DFT results

1. LuNi4Al intermetallic in F-43m: DFT (r2SCAN) formation energy from the elements -0.45 eV/atom
2. FrK2I2Br in Cm: r2SCAN0 calculated band-gap energy 5.58 eV
3. PSF3 in Pmn2_1, under 1 GPa: DFT-LDA calculated minimum direct energy gap 4.286 eV
4. InAlBP3 in P3m1: MACE-MPA-0 (machine-learned potential) (remark: without LO-TO splitting) top zone-centre optical mode 569 cm-1